DFT results

Compound  Symmetry  System  Method  Remark  Result
HgMn3S2Te2  R3m  -  r²SCAN+rVV10  not the ground state  largest local spin magnetic moment μ_spin 4.516 μB
HfCrSi2C4  P3m1  on the lattice of HfTaSi2C4  GGA-PBEsol  -  largest local spin magnetic moment μ_spin 1.717 μB
MnMgC2O6  R-3  -  mBJ  -  largest local spin magnetic moment μ_spin 4.610 μB
AgCuAsO4  I-4  +1.5% shear strain between [100] and [001]  r²SCAN  -  largest local spin magnetic moment μ_spin 0.660 μB; total energy per atom referenced to zero strain 0.207 meV per atom; shear component of the stress tensor 0.328 GPa
Cu2CrAlO4  C2/m  -  PBEsol+SOC  -  largest local spin magnetic moment μ_spin 2.639 μB; maximum absolute local orbital moment 0.027 μB
SmYO2Br2  Imma  -  GGA-PBEsol  -  largest local spin magnetic moment μ_spin 4.941 μB; mixing enthalpy with respect to P4/nmm SmOBr and P4/nmm YOBr 15.20 meV per atom
WVTe4  P-6m2  -  optB86b-vdW  -  largest local spin magnetic moment μ_spin 0.879 μB
BeHgMnTe3  Imm2  -  HSE  not the ground state  largest local spin magnetic moment μ_spin 4.631 μB